Calculated properties

At the r2SCAN+rVV10 level, F/InP(110) with 10.9 F atoms nm⁻² adsorbed on the originally clean surface (in-plane supercell area: 1.47 nm2) (remark: a rebuilt layer, which a real surface needn't reach) shows a mean Bader charge before the modification, lifted surface P bonded to 6 F of the added atoms of -0.82 e and a mean Bader charge on the modified surface, lifted P bonded to 6 added F of 4.02 e.
At the r2SCAN+rVV10 level, OH-covered am-Al2O3 in a rearranged geometry, with 5.4 × 10¹⁴ OH/cm² replaced by Cl (in-plane supercell area: 1.11 nm2) (remark: a rebuilt layer, which a real surface needn't reach; one patch of a glass that a learned potential made) shows a ⟨q_Bader⟩ before modification, surface Al sites taking up 1 added Cl of 2.58 e, an avg. Bader partial charge, surface Al carrying 1 added Cl, after modification of 2.56 e, a dbb(Al–O), mean over intact back bonds, before modification, surface Al bonded to 1 added Cl of 1.831 angstrom and a mean d(Al–O) of intact back bonds, post-modification, surface Al with 1 added Cl of 1.818 angstrom.
According to r2SCAN+rVV10, initially bare Si0.5Ge0.5(100), with buckled dimers (p(2×2)), after adsorbing 16.3 F per nm² (in-plane supercell area: 1.23 nm2) (remark: a rebuilt layer, which a real surface needn't reach; one random arrangement of the alloy) has a ⟨q_Bader⟩ before modification, surface Si sites taking up 2 added F of 0.12 e, an avg. Bader partial charge, surface Si carrying 2 added F, after modification of 1.80 e, a mean interatomic distance prior to modification along the retained back-bonds to Ge and Si neighbours, for surface Si later bound to 2 newly introduced F of 2.396 angstrom and an avg. length of intact Si–Ge/Si–Si back bonds, after modification, surface Si with 2 added F of 2.366 angstrom.
According to r2SCAN+rVV10, the clean (2×2) adatom-reconstructed Si(111) surface, with rest atoms, after uptake of 2.6 H atoms/nm² (in-plane supercell area: 1.53 nm2) (remark: a rebuilt layer, which a real surface needn't reach) has a ⟨q_Bader⟩ before modification, surface Si sites taking up 1 added H of 0.05 e, an avg. Bader partial charge, surface Si carrying 1 added H, after modification of 0.71 e, a dbb(Si–Si), mean over intact back bonds, before modification, surface Si bonded to 1 added H of 2.392 angstrom and a mean Si–Si back-bond length after modification, intact back bonds of surface Si bonded to 1 added H of 2.376 angstrom.